A Hf atom (bonded to 1 H at 1.98 Å and 6 O at 2.03 to 2.30 Å; bonded to the added H; 5.7 Å into the amorphous HfO2 from the other interface) at interstitial H (charge -1; 4.2 Å into the amorphous HfO2 from the interface) in a stack of amorphous HfO2 on amorphous Al2O3 was studied in HSE06 (remark: one small model of the interface; includes a wider rearrangement of the stack), where its ground-state intrinsic atomic orbital charge q_IAO of Hf equals 1.42 e.